Within r2SCAN+rVV10, cubic scandium indium oxide Sc3InO in Pm-3m is found to have a cell volume per atom of 17.3 Å³/atom.
Within r2SCAN0, trigonal Ba3YMg8(PO4)8 in P-3 (remark: the magnetic order is undecided) is found to have a maximum on-site magnetic moment of 0.02 μB and a volume magnetization μ0M of 0.02 T.